C solute at the fcc Ir Σ5 (001) twist boundary, number of solute atoms per unit GB area = 1.35 nm⁻²
functional: RPBE
remark: the same calculation in r2SCAN missed its lab check
lowest segregation energy E_seg,min with respect to the most stable solute site in bulk Ir (negative if bound): -1.03 eV